Simulation summary

monoclinic SnHgCu2Se3Te (space group Cm), -1% equibiaxial strain in (010); MS-PBEl; density of states N(E) averaged over approximately E_F ± 0.2 eV 0.077 states/eV per atom
cubic Nb2SrBaO6 (space group Fm-3m), external pressure of 7.5 GPa; SOGGA; density of states N(E) averaged over approximately E_F ± 0.2 eV 0.220 states/eV per atom
trigonal Co2LaMgP2 (space group P-3m1); HSEsol; density of states N(E) averaged over approximately E_F ± 0.2 eV 0.417 states/eV per atom; G_H 80.03 GPa; Young's modulus (Voigt–Reuss–Hill average) 200.8 GPa; second-order elastic constant C11 245.2 GPa; second-order elastic constant C12 86.72 GPa; second-order elastic constant C13 80.16 GPa
trigonal AlGa2BSb4 (space group P3m1); DFT-HSE06; density of states N(E) averaged over approximately E_F ± 0.2 eV 0.023 states/eV per atom
Ge2Si2C (space group R3m); DFT (LDA); density of states N(E) averaged over approximately E_F ± 0.2 eV 0.126 states/eV per atom
tetragonal Rh2NbHf3 (space group P4/mmm); WC; density of states N(E) averaged over approximately E_F ± 0.2 eV 0.708 states/eV per atom
cubic AlAg3 (space group Pm-3m), constrained to the Ag3In lattice; MS-PBEl; density of states N(E) averaged over approximately E_F ± 0.2 eV 0.314 states/eV per atom; Fermi velocity averaged over the Fermi surface 11.47 10⁵ m/s
tetragonal SnPtIrSc (space group I-4m2); OFR2; density of states N(E) averaged over approximately E_F ± 0.2 eV 0.251 states/eV per atom; Fermi velocity averaged over the Fermi surface 3.280 10⁵ m/s
tetragonal Pt2ScMgSr (space group I-4m2), constrained to the SrMgTiPt2 lattice; DFT-HSE06; density of states N(E) averaged over approximately E_F ± 0.2 eV 0.370 states/eV per atom
Ti3AuAl2 (space group P4/mmm); DFT-HSE06; density of states N(E) averaged over approximately E_F ± 0.2 eV 0.632 states/eV per atom; G_H 67.68 GPa; Young's modulus (Voigt–Reuss–Hill average) 173.2 GPa; second-order elastic constant C11 200.6 GPa; second-order elastic constant C12 81.69 GPa; second-order elastic constant C13 107.6 GPa
tetragonal Sn3Si7 (space group I-4m2), constrained to the Ge3Si7 lattice; DFT (LDA); density of states N(E) averaged over approximately E_F ± 0.2 eV 0.152 states/eV per atom
tetragonal ZnPt2ScLa (space group I-4m2), -3% equibiaxial strain in (001); DFT-HSE06; density of states N(E) averaged over approximately E_F ± 0.2 eV 0.473 states/eV per atom; strain energy 17.06 meV atom⁻¹; average in-plane stress (σ_xx + σ_yy)/2 (tensile > 0) -4.814 GPa
tetragonal Cu2LaGeSi (space group I4mm); WC; density of states N(E) averaged over approximately E_F ± 0.2 eV 0.281 states/eV per atom
SrMo2Si2C (space group P4/mmm); DFT-r2SCAN; density of states N(E) averaged over approximately E_F ± 0.2 eV 0.418 states/eV per atom
orthorhombic W5Mo3 (space group Pmm2); DFT-PBEsol; density of states N(E) averaged over approximately E_F ± 0.2 eV 0.399 states/eV per atom; G_H 129.3 GPa; Young's modulus (Voigt–Reuss–Hill average) 339.3 GPa; polycrystalline Poisson's ratio ν (Hill average) 0.312; polycrystalline P-wave velocity 5.465 km s⁻¹; shear sound speed (polycrystalline) 2.856 km s⁻¹
hexagonal GaCuSr (space group P6_3/mmc); DFT-PBEsol; density of states N(E) averaged over approximately E_F ± 0.2 eV 0.785 states/eV per atom; directionally averaged bare plasma frequency 5.575 eV; intraband plasma energy for polarisation parallel to the basal plane 5.900 eV; unscreened plasma frequency along c 4.862 eV; product of resistivity and electron mean free path, averaged over directions 10.22 10⁻¹⁶ Ω m²; ρ_0λ within the basal plane 9.608 10⁻¹⁶ Ω m²